* Rb2B2SeS5 in P21: DFT-PBEsol directionally averaged hole effective mass (harmonic mean) 1.277 m0, excess enthalpy over a mechanical mixture of P21/c RbBSe3 and P21/c RbBS3 -6.189 meV/atom
* ZnCdBi4O12 (zinc cadmium bismuth oxide) in Pm: HSE03 calculated VBM–CBM gap 0.68 eV
* MgMnGe (magnesium manganese germanide), slab model of the (001) surface, about 13 Å thick, with Ga for the outermost Mg: DFT-PBE work function 4.63 eV
* HgCr2S4 (mercury chromium sulfide) in I41/amd, Sb on the Hg site, 1 in 4: DFT-PBEsol cell parameter a 7.231 angstrom, c lattice constant 10.20 angstrom, avg. dopant–NN distance (4 neighbors) 2.578 angstrom, lattice volume change on a per-atom basis 1.520 %